{"compound": "bare TiN (100) substrate", "system": "surface Ti atom (bonded to 5 N, and to O of the adsorbate; 0.2 Å above the adsorbate-free surface's top heavy atom) beside intact adsorbed MeCHO, surface coverage 0.86 nm⁻²", "method": "r²SCAN ΔSCF on r²SCAN+rVV10 geometries", "remark": "its lab check passed, but had no case like this; its calibration, in a metal, may not carry over", "Fermi-referenced Ti 2p3/2 XPS binding energy calibrated to a single measured peak [eV]": 455.49}